{"compound": "amorphous Ga-Zn oxide (Ga:Zn = 2:1)", "system": "O atom (of a hydroxyl; neighbours Ga at 2.00 Å (which has 3 O), Zn at 2.07 Å (5 O), Zn at 2.23 Å (4 O); H at 0.986 Å; 0.99 Å from the defect) at interstitial H (charge -1; as a hydroxyl; nearest metals Zn at 2.4 Å, Ga at 2.4 Å, Ga at 2.4 Å, Zn at 2.5 Å and Ga at 2.6 Å)", "method": "LAK on r²SCAN geometries", "remark": "such values missed their lab check; a learned potential made the glass; metals trap two of the electrons; includes a lasting rearrangement of the glass", "C_Q (e²qQ/h) of ¹⁷O [MHz]": -5.09, "electric-field-gradient (EFG) asymmetry η": 0.62}
{"compound": "monoclinic Ga2O3", "system": "Sr replacing Ga (Sr_Ga), octahedral Ga site, charge -1, no free-carrier scattering, 1e20 defects/cm³, axes b < c < a", "method": "HSE06 (partly with r²SCAN force constants) + T-matrix and Boltzmann transport", "remark": "the same calculation in r2SCAN missed its lab check on dopants that give free carriers; the defect's scattering is probably a little low", "a-axis phonon thermal conductivity at 300 K [W/(m·K)]": 9.78, "b-axis lattice thermal conductivity κ_lat at 300 K [W/(m·K)]": 15.6, "lattice thermal conductivity perpendicular to the ab plane at 300 K [W/(m·K)]": 12.7}
{"compound": "amorphous MgSiO3 network", "system": "one H2O molecule, at one cell's bottleneck, in a ring of 2 Mg, 5 Si and 7 O atoms, centred 1.65 Å from the nearest atom of the undisturbed glass, closest contact H to O 1.65 Å", "method": "r²SCAN on r²SCAN+rVV10 geometries", "remark": "not checked against measurements; a learned potential made the glass; for the intact gas, which may also react with the glass; a lower path may be missing", "permeation barrier (highest point on the lowest-barrier path through the glass, relative to the free gas) [eV]": 0.76, "diffusion activation energy ED (maximum along the most favourable pathway through the glass, measured from the most stable site) [eV]": 1.99}
{"compound": "amorphous SiO2 with 4.1 OH/nm²", "system": "reaction O-H* + BCl3 → O-BCl2* + HCl (first ligand exchange), 1.45 nm² cell", "method": "ωB97M-V//r²SCAN+rVV10 with a CCSD(T) cluster correction", "remark": "r2SCAN+rVV10 missed its lab check on barriers; one patch of a glass that a learned potential made", "reverse activation energy, taken as the largest rise from a minimum to a saddle point [eV]": 0.50}
{"compound": "amorphous mixed oxide of indium, gallium and zinc in the atomic proportions 3:2:1", "system": "Ga atom (with a share of the trapped electrons; neighbours O at 1.86, 1.87 and 1.89 Å; nearest metal In at 2.53 Å; 1.68 Å from the defect) at an O vacancy holding one H (charge -1; as H on metal; the missing O was bonded to 2 In and 1 Ga; nearest metals Ga at 1.7 Å, In at 1.8 Å, In at 2.2 Å, Ga at 3.1 Å and Ga at 3.4 Å)", "method": "LAK ΔSCF on r²SCAN geometries", "remark": "not checked against measurements; a learned potential made the glass; it may ionize in a larger cell; metals trap two of the electrons, and in HSE06 such forms are almost never as stable as charge +1; without the cell's charged background, about 0.2 eV higher per unit of positive charge", "core-electron binding energy shift ΔCEBE of Ga 2p from the Ga mean in the defect-free film [eV]": -0.81}
{"compound": "monoclinic ZrO2", "system": "vacancy-Ga pair (V_O–Ga_Zr), charge +2, spin 1/2, on the O site with 3 Zr at a mean 2.09 Å, about C1 symmetry, nucleus: Ga with 5 O at 1.92 to 2.03 Å, part of the defect, 1.97 Å from the atom with the most spin", "method": "PBEsol on HSE06 geometries", "net unpaired spin inside the atomic Voronoi polyhedron [electrons]": -0.007}
{"compound": "β-Si3N4(0001) (6.0 NH2/nm², 6.0 NH/nm²)", "system": "C atom (in C5H5Ni; bonded to H and 2 C; one of 3 alike) of the adsorbed product of the step N-H* + NiCp2 → N-Ni(C5H5)* + CpH, coverage 0.67 per nm²", "method": "r²SCAN on r²SCAN+rVV10 geometries", "remark": "the product may have lower forms", "initial-state Bader charge of C (no core hole) [e]": -0.14, "Bader charge of C with the core hole (hole charge included) [e]": -1.25, "adsorbate's uptake of Bader electrons in response to core ionisation (overstates the charge transfer)": 0.25, "range of initial-state C 1s core-level shifts among like atoms (max − min) [eV]": 0.23}
{"compound": "amorphous mixed oxide of indium, gallium and zinc in the atomic proportions 1:4:1", "system": "O atom (bonded to 3 In and 1 Ga at 1.83 to 2.48 Å), defect-free, quenched sample 4", "method": "HSE06 on r²SCAN geometries", "remark": "such values missed their lab check; a learned potential made the glass", "C_Q (e²qQ/h) of ¹⁷O [MHz]": -2.65}
{"compound": "Hf0.5Zr0.5O2 in the polar orthorhombic Pca2_1 structure with La replacing 12.5% and Ti replacing 6.25% of the cations, charge-balanced by vacancies on 3.12% of the O sites", "system": "stress-free, one quasi-random Hf13Zr13La4Ti2O62 cell, single domain, axis 1 the long one and 3 along the polarization as counted from fluorite", "method": "hybrid DFT (HSE06)", "remark": "not checked against measurements", "e31 [C/m2]": -0.66, "e32 [C/m2]": -0.61, "e15 [C/m2]": 0.07, "e24 [C/m2]": 0.68}
{"compound": "bare Mo(110)", "system": "band of the antisymmetric C-H stretch of CH3 bonded to three Mo (one mode per cell) at the reacting site after the step GaMe3 → GaMe2* + Me*, 1.1 nm² cell", "method": "rev-vdW-DF2", "remark": "the product may have lower forms", "average length of the stretching bonds [angstrom]": 1.132}
{"compound": "cubic La2O3", "system": "W replacing La (W_La), on the 24d site with 6 O neighbours at a mean 2.45 Å", "method": "DD-RSH-CAM", "remark": "this charge state isn't settled", "r_min(W–O), charge state q = -3 [angstrom]": 1.93, "off-centre displacement of the W atom at charge -3 [angstrom]": 1.14}
{"compound": "amorphous In-Ga-Zn oxide (In:Ga:Zn = 2:3:1)", "system": "Ga atom (neighbours O at 1.80, 1.89 and 1.92 Å; H at 1.59 and 2.01 Å; nearest metal Ga at 2.91 Å; 1.59 Å from the defect) at an O vacancy holding two H (charge 0; as two H on metals; the missing O was bonded to 2 In and 1 Ga; nearest metals Ga at 1.8 Å, In at 2.1 Å, In at 2.5 Å, Ga at 3.0 Å and Zn at 3.0 Å)", "method": "HSE06 on r²SCAN geometries", "remark": "such values missed their lab check; a learned potential made the glass", "NQCC C_Q for Ga-71 [MHz]": 17.1, "electric-field-gradient (EFG) asymmetry η": 0.75}
{"compound": "Cu diffusion along the Σ13 (31-40)[0001] symmetric tilt grain boundary in hcp Ru", "method": "RPBE", "remark": "the same calculation in r2SCAN missed its lab check", "relative stability of substitutional Cu (energy above the lowest-energy Cu state there) [eV]": 0.00, "energy difference between the substitutional Cu–vacancy pair on Ru sites and the most stable state of Cu there [eV]": 1.11, "energy of the Cu interstitial/interstitialcy relative to the lowest-energy Cu configuration there [eV]": 1.44}
{"compound": "Al7BN8", "space_group": "Cm", "system": "interstitial Pt, an ordered alloy, in the growth that favours it most, with chemical potentials relative to the elements of -0.25 eV for Pt", "method": "r²SCAN with HSE06 band edges", "remark": "a lower state may be missing; the host itself is unstable; the chemical potentials are unsure; not checked against measurements", "E_f(q = +2, EF = E_VBM) [eV]": 1.23, "E_f(q = +1, EF = E_VBM) [eV]": 2.19, "E_f(q = 0, EF = E_VBM) [eV]": 3.68, "E_f(q = -1, EF = E_VBM) [eV]": 8.39, "E_f(q = -2, EF = E_VBM) [eV]": 12.92, "E_f(q = -3, EF = E_VBM) [eV]": 18.32}
{"compound": "amorphous InGaZnO4 (cooled at 270 K/ps)", "system": "In atom (bonded to 5 O; 3.24 Å from the defect) at an O vacancy with one H 2.1 Å away (charge -1; as H on metal; the missing O was bonded to 1 Ga and 3 Zn; the metals nearest to the vacant site are Ga at 1.7 Å, Zn at 1.8 Å, Zn at 2.0 Å, Zn at 2.6 Å and Zn at 2.7 Å)", "method": "DFT (r2SCAN)", "remark": "such values missed their lab check, which had only other elements; a learned potential made the glass; it may ionize in a larger cell; metals trap two of the electrons, and in HSE06 such forms are almost never as stable as charge +1; includes a lasting rearrangement of the glass", "¹¹⁵In quadrupolar coupling constant C_Q [MHz]": -141, "electric-field-gradient (EFG) asymmetry η": 0.52}
{"compound": "Si", "system": "S-Pt pair (S_Si–Pt_Si), charge -1, spin 1/2, about Cs symmetry, nucleus: Pt with 4 Si at 2.35 to 2.79 Å and 1 S at 2.40 Å, part of the defect and with the most spin", "method": "hybrid DFT (HSE06)", "remark": "transition-metal guests' couplings missed their lab check; this charge is never the stable one; much of the isotropic part may be the PAW potential's error; the orbital term is left out, and may be large", "principal component of A(¹⁹⁵Pt) with the smallest absolute value [MHz]": 264, "principal component of A(¹⁹⁵Pt) with the middle absolute value [MHz]": -468, "¹⁹⁵Pt hyperfine A-tensor eigenvalue of greatest magnitude [MHz]": -607, "core-polarization contribution to the isotropic ¹⁹⁵Pt hyperfine coupling [MHz]": -126}
{"compound": "Co in place of Si at the CSL interface of tetragonal MoSi2(110) with β-Si3N4(0001)", "system": "one solute atom per 0.53 nm², matched at 3:1 surface cells, rotated by 29.9°, Si3N4 strained by 3.1% and 2.8%", "method": "DFT (r2SCAN)", "remark": "not checked against measurements; an idealized interface, with no sites tried inside the Si3N4; the fracture surfaces are metastable; includes a transfer of charge that parted faces wouldn't have", "FS segregation energy on the Si3N4 side of the fracture with respect to substitutional solute in bulk MoSi2 (negative favors segregation) [eV]": -0.44}
{"compound": "GaN", "system": "Ca-Be pair (Ca_Ga–Be_Ga), charge -1, spin 1/2, about C1 symmetry, nucleus: Ga with 4 N at 1.92 to 1.96 Å, 1.96 Å from the atom with the most spin", "method": "r²SCAN on HSE06 geometries", "net unpaired spin inside the atomic Voronoi polyhedron [electrons]": -0.008}
{"compound": "the reaction (CH3)3CNH2* → CH3C(CH2)(CH3)NH2* + H* on Co(0001)", "method": "RPBE//rev-vdW-DF2", "ETS − EIS, with the adsorbed reactant as initial state [eV]": 1.17, "saddle-point energy with respect to the gaseous reactant [eV]": 1.05}
{"compound": "interstitial H near the interface of amorphous HfO2 on amorphous In2O3", "system": "3.2 Å into the amorphous In2O3 from interface 1, bonded to 1 O at charge +1, bonded to 1 In at charge -1", "method": "TASK", "remark": "one site in one model; one charge is only metastable; includes a wider rearrangement of the stack; the same calculation in HSE06 missed its lab check", "(+1/0) charge transition level above the VBM of amorphous In2O3 [eV]": 6.03}
{"compound": "the aqueous cleavage of the B-O bond of B(OH)2-OSi(OH)3 (a cluster model of borosilicate glass) by H3PO4", "system": "6 further explicit waters, etchant at 1 mol/L, associative path", "method": "r²SCAN-D4/SMD//B3LYP-D4", "remark": "this method missed its lab check", "ΔG of the reactant complex vs. separated reactants (25 °C) [kJ mol⁻¹]": -1.1, "ΔG at 25 °C from the separated reactants to the first transition state (B–O bond formation with hydrogen transfer) [kJ mol⁻¹]": 33.1, "Gibbs energy of the addition intermediate at 25 °C measured from the isolated reactants [kJ mol⁻¹]": 21.1, "ΔG(TS2, B–O cleavage + H transfer) vs. separated reactants at 25 °C [kJ mol⁻¹]": 51.1, "Gibbs free energy change from the separated reactants to the product complex at 25 °C [kJ mol⁻¹]": 29.0}
{"compound": "Mg in place of Al paired with O in place of N at the 180° domain wall on (10-10) in wurtzite AlN", "system": "the zigzag inversion boundary IDB*, charge 0, defect at (0.333, 0.667, 0) and (-0.333, 0.333, 0) of the non-polar parent's cell, one defect per 185 Å² of wall, wall moving held flat", "method": "r²SCAN+rVV10", "remark": "not checked against measurements", "overall activation energy for the domain wall to cross the defect, easier direction [eV]": 6.254, "overall DW propagation barrier across the defect site (harder direction) [eV]": 6.254, "pristine-wall migration barrier for the same area of wall [eV]": 6.034}
{"compound": "charge-compensated Ba-doped tetragonal Hf0.5Zr0.5O2 (P42/nmc) with Ba on 3.12% of cation sites and vacancies on 1.56% of O sites", "system": "clamped to the polar phase's (111) plane at +2% biaxial strain, in its own lowest orientation, one quasi-random Zr16Hf15BaO63 cell", "method": "HSE06 on r²SCAN+rVV10 geometries", "remark": "the same calculation in r2SCAN+rVV10 missed its lab check; the tetragonal cell is distorted, and is tetragonal only on average", "energy difference from the polar Pca2_1 film, E − E_film(Pca2_1) [meV per formula unit]": 35.2}
{"compound": "second transition state for Ti–O bond cleavage by aqueous F⁻ in the TiO2 cluster model Ti(OH)3-OTi(OH)3", "system": "3 further explicit waters, etchant at 1 mol/L, a path on which the metal first binds the new group; at this point: Ti-O breaks", "method": "B3LYP-D4/C-PCM", "imaginary-mode frequency νi (magnitude) [cm⁻¹]": 41}
{"compound": "excess In atom in non-crystalline Zr2Al2O7", "system": "charge +1, Fermi level at mid-gap, mean over cells' lowest sites", "method": "HSE06 on r²SCAN geometries", "remark": "not checked against measurements; a learned potential made the glass", "solution energy relative to an isolated In atom [eV]": -0.91}
{"compound": "amorphous SiOₓ with x = 1.75 (modelled as Si40O70)", "system": "one NH3 molecule, at one cell's lowest site, centred 2.44 Å from the nearest atom of the undisturbed glass, closest contact N to Si 2.13 Å", "method": "PBE0-D3(BJ) on r²SCAN+rVV10 geometries", "remark": "not checked against measurements; the glass is a bond-switching model", "dissolution energy (referenced to the free gas, negative if favorable) [eV]": -0.74}
{"compound": "amorphous mixed oxide of indium, gallium and zinc in the atomic proportions 1:2:1", "system": "O atom (bonded to 2 Ga and 1 Zn at 1.83 to 1.96 Å), defect-free, quenched sample 8", "method": "DFT (r2SCAN)", "remark": "such values missed their lab check; a learned potential made the glass", "C_Q (e²qQ/h) of ¹⁷O [MHz]": 5.04, "electric-field-gradient (EFG) asymmetry η": 0.35}
{"compound": "Si2CN4", "space_group": "Aea2", "system": "Pd replacing C (Pd_C)", "method": "DFT (r2SCAN)", "remark": "a lower state may be missing; the spin is unsure", "N_unpaired (q = -4)": 0.0}
{"compound": "one boron atom introduced into the amorphous Al60Ti40 structure", "system": "in one cell, at the most stable site, with nearby atoms Al 2.19, Al 2.23, Ti 2.31, Ti 2.32, Al 2.37, Ti 2.38, Ti 2.60 Å away, without zero-point energy", "method": "PBEsol on rescaled r²SCAN geometries", "remark": "not checked against measurements; a learned potential made the glass", "Es at the most stable site per atom (α-rhombohedral B reference) [eV]": -0.92}
{"compound": "polar orthorhombic HfO2", "space_group": "Pca2_1", "system": "O-Zr pair (O_i–Zr_Hf), charge +1, spin 1/2, about C1 symmetry", "method": "r²SCAN on HSE06 geometries", "remark": "this charge is never the stable one; the electron may be partly the host's own", "net unpaired spin on all hafnium atoms combined [electrons]": -0.01, "net unpaired spin on all oxygen atoms combined [electrons]": 1.01, "net unpaired spin on all zirconium atoms combined [electrons]": -0.01}
{"compound": "Ti2N", "space_group": "P4_2/mnm", "system": "Na replacing Ti (Na_Ti)", "method": "optB86b-vdW on r²SCAN geometries", "remark": "not checked against measurements", "defect formation energy of dissolved Na, chemical potentials fixed by bulk Na and bulk Ti [eV]": 3.78}
{"compound": "surface step Al(N(CH3)2)2(EtCp)(a) → Al(N(CH3)2)2(a) + EtCp(a) on Al/Ru-terminated RuAl (110)", "method": "optB88-vdW//rev-vdW-DF2", "remark": "the same calculation in rev-vdW-DF2 missed its lab check", "saddle-point energy with respect to the gaseous reactant [eV]": -3.22}